First-principles data

1. MnRh2In [P4/mmm], +2% biaxial strain in the (001) plane, other dimensions held: WC net magnetization 1.10 Bohr magnetons per atom